Relaxed structures from a DFT study of Al(dmap)(CH3)2 adsorbed on Al-terminated θ-CuAl2(001) precovered with 3.3 dmap per nm²

They can include metastable forms and reference structures, such as a clean host or a free molecule. Learned potentials proposed many of the starting structures, and made any amorphous part.

A slab (Al81C37Cu30H90N7O7), relaxed in rev-vdW-DF2 with the first 60 atoms held:
252
Lattice="13.5152 0 0 0 13.5152 0 0 0 30" pbc="T T F"
Al 2.275 0.068 6
Al 5.474 0.428 6
Al 13.447 2.275 6
Al 3.131 2.635 6
Al 7.681 2.771 6
Al 10.88 3.131 6
Al 5.338 4.978 6
Al 8.537 5.338 6
Al 13.087 5.474 6
Al 2.771 5.834 6
Al 10.744 7.681 6
Al 0.428 8.041 6
Al 4.978 8.177 6
Al 8.177 8.537 6
Al 2.635 10.384 6
Al 5.834 10.744 6
Al 10.384 10.88 6
Al 0.068 11.24 6
Al 8.041 13.087 6
Al 11.24 13.447 6
Cu 0 0 7.218
Cu 9.461 1.352 7.218
Cu 5.406 2.703 7.218
Cu 1.352 4.055 7.218
Cu 10.812 5.406 7.218
Cu 6.758 6.758 7.218
Cu 2.703 8.109 7.218
Cu 12.164 9.461 7.218
Cu 8.109 10.812 7.218
Cu 4.055 12.164 7.218
Al 3.987 0.924 8.435
Al 7.186 1.284 8.435
Al 11.736 1.419 8.435
Al 1.419 1.779 8.435
Al 9.393 3.627 8.435
Al 12.591 3.987 8.435
Al 3.627 4.122 8.435
Al 6.826 4.482 8.435
Al 1.284 6.33 8.435
Al 4.482 6.69 8.435
Al 9.033 6.826 8.435
Al 12.232 7.186 8.435
Al 6.69 9.033 8.435
Al 9.889 9.393 8.435
Al 0.924 9.529 8.435
Al 4.122 9.889 8.435
Al 12.096 11.736 8.435
Al 1.779 12.096 8.435
Al 6.33 12.232 8.435
Al 9.529 12.591 8.435
Cu 0 0 9.653
Cu 9.461 1.352 9.653
Cu 5.406 2.703 9.653
Cu 1.352 4.055 9.653
Cu 10.812 5.406 9.653
Cu 6.758 6.758 9.653
Cu 2.703 8.109 9.653
Cu 12.164 9.461 9.653
Cu 8.109 10.812 9.653
Cu 4.055 12.164 9.653
Al 2.303 0.149 10.737
Al 5.586 0.4 10.684
Al 2.826 5.82 10.706
Al 10.659 7.729 10.714
Al 0.421 7.946 10.742
Al 10.397 10.92 10.734
Al 11.219 13.418 10.732
Al 13.438 2.26 10.808
Al 3.117 2.647 10.843
Al 10.822 3.118 10.834
Al 5.344 5.006 10.76
Al 8.495 5.292 10.805
Al 4.988 8.15 10.815
Al 8.11 8.603 10.842
Al 2.656 10.356 10.843
Al 5.853 10.716 10.767
Al 0.089 11.235 10.841
Al 7.649 2.765 10.871
Al 13.095 5.433 10.855
Al 8.098 13.113 10.862
Cu 0.015 0.006 12.145
Cu 5.38 2.742 12.089
Cu 12.228 9.448 12.115
Cu 8.187 10.93 12.123
Cu 4.065 12.127 12.1
Cu 9.325 1.387 12.222
Cu 1.329 3.948 12.184
Cu 10.752 5.37 12.153
Cu 6.73 6.899 12.211
Cu 2.806 8.056 12.2
Al 4.038 0.911 12.872
Al 3.697 4.41 12.933
Al 9.087 7.014 12.914
Al 12.229 7.147 12.927
Al 4.476 9.793 12.944
Al 11.816 11.815 12.94
Al 1.798 12.106 12.933
Al 6.37 12.445 12.949
Al 11.616 1.321 13.008
Al 12.466 3.796 12.976
Al 6.794 4.569 13.024
Al 1.434 6.235 13.046
Al 0.978 9.461 12.962
Al 9.967 9.465 13.028
Al 9.269 3.664 13.294
Al 7.077 1.495 13.447
Al 7.013 9.246 13.431
Al 1.086 1.792 13.484
Al 9.344 12.727 13.523
Al 4.617 6.837 13.639
O 2.819 1.3 14.207
O 1.318 10.814 14.226
O 13.504 6.595 14.269
O 6.84 1.794 15.173
H 8.435 5.842 15.315
H 10.22 5.77 15.284
H 0.244 8.355 15.344
O 9.229 12.697 15.301
O 4.635 7.026 15.432
H 9.392 10.261 15.446
H 12.101 1.766 15.5
C 0.105 7.274 15.543
H 3.609 10.188 15.478
C 3.093 1.356 15.626
N 0.678 1.879 15.629
H 13.429 3.85 15.556
N 7.393 9.616 15.622
H 12.917 0.202 15.749
H 5.102 0.533 15.67
N 9.237 3.949 15.678
H 4.689 4.255 15.667
H 2.222 6.81 15.74
H 11.497 7.53 15.659
H 6.979 7.552 15.679
H 2.436 8.899 15.736
C 1.598 10.906 15.65
H 3.795 12.823 15.677
H 3.498 2.361 15.849
H 1.671 3.738 15.754
C 9.322 5.406 15.798
H 8.715 7.994 15.75
H 12.963 10.914 15.782
H 5.771 10.978 15.787
H 1.984 11.925 15.8
H 11.305 3.693 15.867
H 7.159 4.119 15.893
H 7.3 12.301 15.898
C 12.913 1.262 16.03
H 5.373 9.252 16.03
C 2.69 9.926 16.021
C 4.098 0.298 16.051
C 0.716 3.29 16.06
C 7.708 8.255 16.1
C 8.519 10.482 16.087
H 1.488 0.067 16.231
C 6.115 10.035 16.231
C 8.345 12.023 16.156
C 1.762 1.126 16.303
H 8.527 1.453 16.296
C 7.609 2.074 16.306
H 10.332 2.261 16.309
C 1.288 6.743 16.321
C 12.297 7.093 16.286
C 10.387 3.354 16.366
C 7.985 3.554 16.36
H 12.091 6.006 16.364
H 6.11 6.065 16.522
C 5.01 6.222 16.533
C 0.301 10.809 16.476
C 4.378 4.834 16.55
H 3.281 4.909 16.553
H 1.124 5.693 16.602
H 9.347 5.711 16.865
H 10.966 9.26 17.022
H 0.213 9.815 16.97
H 12.774 1.351 17.122
H 2.898 9.948 17.103
H 8.764 10.121 17.105
H 4.145 0.261 17.152
H 0.596 3.353 17.159
H 1.417 7.336 17.239
H 7.676 8.215 17.207
H 11.665 12.141 17.165
H 6.235 10.161 17.326
H 1.789 1.371 17.381
H 10.411 3.659 17.432
H 8.078 3.888 17.417
H 4.685 4.293 17.459
N 0.212 11.896 17.455
H 6.478 0.701 17.559
C 6.796 1.751 17.562
H 5.895 2.382 17.588
N 12.284 7.736 17.604
C 8.632 12.44 17.607
H 8.701 0.013 17.701
H 3.575 7.264 17.736
C 4.646 7.016 17.802
H 5.199 7.98 17.785
C 11.084 8.525 17.829
H 10.161 7.902 17.877
H 9.589 12.009 17.936
C 12.385 12.031 17.99
H 2.218 11.82 18.109
H 7.844 12.073 18.286
H 2.805 3.061 18.434
H 7.381 1.935 18.479
H 6.644 5.343 18.522
H 13.413 6.223 18.538
C 1.197 11.791 18.519
H 12.076 11.161 18.614
H 12.327 12.931 18.623
C 12.493 6.801 18.697
H 11.649 6.079 18.811
H 11.171 9.07 18.781
H 12.406 3.583 18.978
N 4.864 6.33 19.081
H 1.089 10.848 19.108
H 11.659 2.003 19.234
H 1.098 12.648 19.201
C 6.269 6.016 19.305
H 6.912 6.928 19.313
H 4.355 1.459 19.394
H 1.516 4.631 19.447
C 2.675 2.804 19.508
O 1.697 1.799 19.642
H 12.596 7.358 19.642
C 12.192 2.822 19.748
H 4.8 3.116 19.874
C 4.044 2.325 19.995
H 3.284 7.355 20.016
C 2.163 4.109 20.169
C 4.357 7.156 20.166
H 4.879 8.14 20.233
H 6.385 5.51 20.276
H 11.463 3.266 20.449
H 2.987 4.792 20.438
Al 0.291 2.135 20.666
H 13.313 5.195 20.808
H 4.029 2.005 21.046
H 4.49 6.64 21.13
N 1.301 3.814 21.359
C 0.438 4.974 21.668
H 12.988 13.494 21.808
H 1.048 5.862 21.91
C 0.009 0.877 22.16
H 2.682 2.569 22.38
H 13.316 4.732 22.53
H 0.945 0.525 22.621
C 2.112 3.486 22.554
H 2.807 4.312 22.784
H 12.899 1.305 22.964
H 1.444 3.322 23.408

A slab (Al81C37Cu30H90N7O7), relaxed in rev-vdW-DF2 with the first 60 atoms held:
252
Lattice="13.5152 0 0 0 13.5152 0 0 0 30" pbc="T T F"
Al 2.275 0.068 6
Al 5.474 0.428 6
Al 13.447 2.275 6
Al 3.131 2.635 6
Al 7.681 2.771 6
Al 10.88 3.131 6
Al 5.338 4.978 6
Al 8.537 5.338 6
Al 13.087 5.474 6
Al 2.771 5.834 6
Al 10.744 7.681 6
Al 0.428 8.041 6
Al 4.978 8.177 6
Al 8.177 8.537 6
Al 2.635 10.384 6
Al 5.834 10.744 6
Al 10.384 10.88 6
Al 0.068 11.24 6
Al 8.041 13.087 6
Al 11.24 13.447 6
Cu 0 0 7.218
Cu 9.461 1.352 7.218
Cu 5.406 2.703 7.218
Cu 1.352 4.055 7.218
Cu 10.812 5.406 7.218
Cu 6.758 6.758 7.218
Cu 2.703 8.109 7.218
Cu 12.164 9.461 7.218
Cu 8.109 10.812 7.218
Cu 4.055 12.164 7.218
Al 3.987 0.924 8.435
Al 7.186 1.284 8.435
Al 11.736 1.419 8.435
Al 1.419 1.779 8.435
Al 9.393 3.627 8.435
Al 12.591 3.987 8.435
Al 3.627 4.122 8.435
Al 6.826 4.482 8.435
Al 1.284 6.33 8.435
Al 4.482 6.69 8.435
Al 9.033 6.826 8.435
Al 12.232 7.186 8.435
Al 6.69 9.033 8.435
Al 9.889 9.393 8.435
Al 0.924 9.529 8.435
Al 4.122 9.889 8.435
Al 12.096 11.736 8.435
Al 1.779 12.096 8.435
Al 6.33 12.232 8.435
Al 9.529 12.591 8.435
Cu 0 0 9.653
Cu 9.461 1.352 9.653
Cu 5.406 2.703 9.653
Cu 1.352 4.055 9.653
Cu 10.812 5.406 9.653
Cu 6.758 6.758 9.653
Cu 2.703 8.109 9.653
Cu 12.164 9.461 9.653
Cu 8.109 10.812 9.653
Cu 4.055 12.164 9.653
Al 3.11 2.586 10.725
Al 7.67 2.806 10.692
Al 8.501 5.305 10.694
Al 4.95 8.193 10.75
Al 5.798 10.732 10.716
Al 10.422 10.936 10.746
Al 0.154 11.184 10.711
Al 2.251 0.054 10.814
Al 13.447 2.256 10.78
Al 10.896 3.1 10.834
Al 13.085 5.544 10.753
Al 2.805 5.836 10.782
Al 2.696 10.352 10.841
Al 7.994 13.092 10.825
Al 5.447 0.417 10.867
Al 5.373 4.965 10.851
Al 0.438 8.077 10.865
Al 8.224 8.507 10.851
Al 11.282 13.501 10.875
Al 10.789 7.635 10.961
Cu 5.412 2.71 12.133
Cu 1.352 4.033 12.077
Cu 10.751 5.336 12.099
Cu 6.713 6.737 12.14
Cu 8.068 10.821 12.126
Cu 9.522 1.363 12.169
Cu 2.67 8.179 12.2
Cu 4.009 12.171 12.159
Cu 0.013 13.503 12.18
Cu 12.186 9.26 12.291
Al 3.676 1.045 12.942
Al 7.205 1.252 12.912
Al 8.944 3.729 12.921
Al 12.562 3.833 12.91
Al 6.368 9.129 12.867
Al 1.667 11.766 12.948
Al 9.676 12.505 12.941
Al 3.606 4.187 12.955
Al 1.097 6.344 12.96
Al 4.42 6.677 13.015
Al 8.942 6.694 13.032
Al 9.856 9.432 13.065
Al 12.26 11.559 13.068
Al 6.201 12.057 13.186
Al 11.766 1.343 13.401
Al 1.17 1.897 13.351
Al 12.069 6.804 13.617
Al 3.934 10.029 13.617
Al 6.42 4.515 13.656
Al 0.835 9.209 13.654
O 9.254 8.107 14.247
O 6.725 0.021 14.256
H 11.111 3.663 15.042
H 6.862 7.382 15.168
O 11.623 0.84 15.254
O 5.89 4.279 15.347
H 9.77 4.766 15.309
O 11.559 6.569 15.302
O 4.287 10.13 15.339
Al 10.925 12.607 15.299
H 5.555 1.322 15.392
H 7.578 2.528 15.355
H 3.067 3.062 15.38
H 3.112 7.426 15.398
O 0.983 9.035 15.389
C 6.449 0.683 15.545
N 1.205 2.042 15.508
H 1.625 4.123 15.515
H 13.46 11.527 15.507
H 8.582 1.073 15.603
H 6.981 9.119 15.556
H 1.319 13.439 15.623
H 2.871 0.771 15.651
H 12.919 3.117 15.693
H 0.886 6.425 15.706
C 8.87 8.025 15.662
C 10.66 4.341 15.783
H 8.095 5.355 15.819
C 7.367 8.117 15.813
H 2.012 11.349 15.804
C 7.641 1.564 15.88
C 2.083 3.185 15.858
H 3.419 5.733 15.896
H 12.167 10.394 15.876
C 12.438 11.459 15.906
C 1.836 0.807 16.015
H 9.226 7.043 15.994
H 9.43 10.072 16
C 13.425 2.292 16.21
H 12.632 5.075 16.246
C 11.595 5.468 16.199
C 3.312 6.781 16.267
H 12.797 8.253 16.259
H 10.715 8.869 16.285
H 5.251 12.57 16.301
C 12.491 1.11 16.399
C 9.647 9.079 16.446
H 8.667 11.852 16.359
C 0.359 8.378 16.481
H 13.097 0.206 16.552
C 6.177 4.883 16.603
H 5.724 5.889 16.64
H 2.906 9.237 16.589
C 3.566 10.111 16.566
H 3.337 12.256 16.586
C 6.137 13.151 16.618
H 10.35 3.752 16.656
C 0.928 6.968 16.678
H 4.279 7.089 16.693
C 2.709 11.359 16.654
H 6.969 12.44 16.672
C 9.538 12.423 16.701
C 7.678 5.02 16.777
H 7.088 7.894 16.853
H 7.641 1.776 16.96
H 2.22 3.226 16.955
H 8.147 4.061 17.032
H 12.503 11.726 16.981
H 1.828 0.79 17.121
H 9.172 13.38 17.089
H 0.172 2.639 17.225
N 2.264 6.954 17.24
H 4.524 3.752 17.337
H 0.263 6.439 17.372
H 5.236 9.108 17.392
H 4.174 1.251 17.456
H 7.963 5.761 17.533
H 9.99 11.866 17.537
H 11.067 2.236 17.633
C 11.208 5.977 17.604
H 10.189 6.387 17.552
H 7.454 9.869 17.621
H 2.107 11.405 17.573
C 11.669 1.318 17.672
C 5.516 4.046 17.715
C 4.57 9.921 17.717
H 0.12 10.153 17.738
C 0.516 9.135 17.804
H 5.206 10.822 17.841
N 5.969 0.278 17.922
H 11.009 0.466 17.859
H 6.101 3.109 17.863
H 11.87 6.824 17.873
N 9.375 9.001 17.88
H 1.566 9.155 18.123
H 2.103 5.066 18.241
C 4.603 0.629 18.254
H 13.23 4.412 18.296
C 2.397 6.131 18.416
H 11.396 8.695 18.371
C 8.218 9.731 18.391
H 3.943 13.266 18.41
H 12.357 1.399 18.528
N 11.222 4.946 18.645
H 13.47 8.6 18.589
C 10.523 9.241 18.737
H 3.441 6.124 18.752
H 10.796 10.319 18.809
H 8.497 10.735 18.767
H 7.74 13.047 18.766
N 5.293 4.743 18.99
H 4.963 7.67 19.033
N 3.946 9.512 18.982
C 6.681 13.177 19.028
C 12.562 4.665 19.13
H 4.596 1.223 19.178
H 7 5.981 19.177
H 1.759 6.519 19.228
H 7.762 9.177 19.229
H 6.278 12.186 19.329
H 3.571 3.588 19.359
H 9.342 5.5 19.403
H 3.016 11.37 19.359
C 6.496 5.157 19.695
H 13.008 5.536 19.666
C 4.714 8.508 19.698
H 12.538 3.813 19.827
H 7.224 4.322 19.83
C 10.36 5.304 19.763
H 10.297 8.89 19.758
H 6.623 0.325 19.906
C 4.475 3.934 19.881
C 3.609 10.605 19.876
H 5.663 8.912 20.126
H 5.017 3.04 20.265
H 10.718 6.209 20.306
H 4.51 11.103 20.305
H 10.322 4.472 20.483
H 4.117 8.111 20.534
H 4.163 4.537 20.748
H 6.214 5.524 20.693
H 3.006 10.222 20.715
